ordered AlP0.5As0.5 (P-4m2) by PBEsol => bulk modulus 79 GPa
NbSi4C3Ge2 (P3m1), at 9 GPa by PBEsol => density of states within about 0.2 eV of the Fermi level 0.360 states/eV per atom
HfO2 (P42/nmc), +1.5% shear strain between [001] and [100] by PET-OMat-S (machine-learned potential) => energy relative to the unstrained cell 0.079 meV/atom, shear stress 0.163 GPa
O10Ta3V (Pm), -1.5% (100) biaxial strain by PET-MAD-S 1.6 (machine-learned potential) => lowest optical phonon at the zone centre (negative if imaginary) -81.86 cm⁻¹
ThY (Pm-3m) by PBEsol+U => volume 30.8 Å³/atom
CdZnSSe (P3m1), -1.6% uniaxial strain along [0001] by Stillinger-Weber (force field) => volume 23.4 Å³/atom
ReS4V (P-6m2) by LDA => density of states within about 0.2 eV of the Fermi level 0.800 states/eV per atom
TeZn (P63mc) by PBE => lowest optical phonon at the zone centre (negative if imaginary) 35.71 cm⁻¹